{"formula": "sulfur at the [1-10] tilt Σ11 (113) symmetric coincidence-site-lattice grain boundary in FCC Au", "case": "solute on the Au site 1.7 Å away from the interface plane, boundary area of 0.71 nm² per solute atom", "xc": "r2SCAN", "remark": "this method missed its lab check", "solute segregation energy, referenced to a substitutional site in bulk Au (negative values favour segregation) [eV]": -0.18}